{"compound": "Al4IrNiRu4", "space_group": "P4mm", "system": "neutral V(Ru) center (site 1 of 4), 40 atoms/cell", "method": "HSE03", "DOS near E_F (about ±0.4 eV) [states/eV per atom]": 0.558}
{"compound": "IrO2", "space_group": "P42/mnm", "system": "Be substituting for Ir, 1 in 8", "method": "MS2", "DOS near E_F (about ±0.4 eV) [states/eV per atom]": 0.433}
{"compound": "Al4Cu3La2Pd", "space_group": "P-4m2", "system": "Sn(Al) center (site 1 of 3), site fraction 1/16", "method": "mBEEF", "DOS near E_F (about ±0.4 eV) [states/eV per atom]": 0.616}
{"compound": "MnAl5", "space_group": "P6322", "method": "v2-sregTM", "DOS near E_F (about ±0.4 eV) [states/eV per atom]": 0.419}
{"compound": "1T-titanium disulfide", "space_group": "P-3m1", "system": "Sn(Ti) center, site fraction 1/9", "method": "rVV10", "DOS near E_F (about ±0.4 eV) [states/eV per atom]": 0.221}
{"compound": "CMo5N7Nb3", "space_group": "Pm", "system": "neutral Nb(Mo) center (site 2 of 5), 32 atoms/cell", "method": "PBEsol", "DOS near E_F (about ±0.4 eV) [states/eV per atom]": 0.294}
{"compound": "Ge2Pd3RuSi2", "space_group": "Pm", "method": "PBEsol", "DOS near E_F (about ±0.4 eV) [states/eV per atom]": 0.297, "ΔH_mix relative to RuPd3Ge4 (Pm) and RuPd3Si4 (Pm) [meV atom⁻¹]": 22.05}
{"compound": "GaSiZr4", "space_group": "I422", "method": "HISS", "DOS near E_F (about ±0.4 eV) [states/eV per atom]": 0.600}
{"compound": "C54 TiSi2", "space_group": "Fddd", "system": "Mg substituting for Ti, 6.25% Mg", "method": "HSE06", "DOS near E_F (about ±0.4 eV) [states/eV per atom]": 0.256}
{"compound": "C3Ge2Si3", "space_group": "Amm2", "system": "neutral V(C) center (site 2 of 2), 32 atoms/cell", "method": "GFN1-xTB (tight binding)", "DOS near E_F (about ±0.4 eV) [states/eV per atom]": 0.146}
{"compound": "AgAlCu2Sc4", "space_group": "R-3m", "system": "neutral Cu(Ag) center, 32 atoms/cell", "method": "PBEsol", "DOS near E_F (about ±0.4 eV) [states/eV per atom]": 0.838}
{"compound": "Al8Pd4Sr", "space_group": "C2/m", "system": "neutral V(Al) center (10-fold site), 26 atoms/cell", "method": "HSE06", "DOS near E_F (about ±0.4 eV) [states/eV per atom]": 0.293}